DFT results

With rev-vdW-DF2, we obtain for Ir(acac)(CO)2 adsorbed on Ir(111) precovered with 11.2 Al per nm² (1.61 nm² cell, acac: acetylacetonate) (remark: the surface itself rearranges; a bond is so stretched that an adsorbate may be little more than its pieces; the layer rearranges into a higher form than its reference, and a lower one may exist; it may split as it lands; the search may have missed a lower arrangement of the layer) a shortest bond from adsorbate Ir to surface Al of 2.46 Å, a shortest bond from adsorbate O to surface Al of 1.78 Å, a shortest bond from adsorbate C to surface Al of 2.09 Å, a longest C-C bond length within the adsorbate of 1.53 Å, a longest C-O bond length within the adsorbate of 1.48 Å and a longest Ir-C bond length within the adsorbate of 1.93 Å.

With rev-vdW-DF2, we obtain for Ir(cyclo[CH2CH2CHCHCH2CHCHCH])(EtCp) adsorbed on Al/Ir-terminated IrAl(110) a shortest bond from adsorbate Ir to surface Al of 2.49 Å, a shortest bond from adsorbate Ir to surface Ir of 2.81 Å, a shortest bond from adsorbate C to surface Ir of 2.21 Å, a longest C-C bond length within the adsorbate of 1.55 Å and a longest Ir-C bond length within the adsorbate of 2.22 Å.